DFT results

crystal	system	functional	remark	net s spin on the atom (in its PAW sphere) [electrons]	net p spin on the atom (in its PAW sphere) [electrons]
amorphous InGaZnO4 generated with a cooling rate of 3 K/ps	O atom (neighbours Zn at 1.90 Å (which has 3 O), In at 2.19 Å (5 O), Zn at 2.22 Å (5 O), In at 2.25 Å (6 O); 3.28 Å from the defect) at an O vacancy (charge +1; the missing O was bonded to 2 In, 1 Ga and 1 Zn; nearest metals Zn at 1.8 Å, In at 2.0 Å, Ga at 2.1 Å, In at 3.1 Å and Ga at 3.6 Å)	DFT (r2SCAN)	a learned potential made the glass; it may ionize in a larger cell; this form is never the stable one in HSE06	0.004	0.037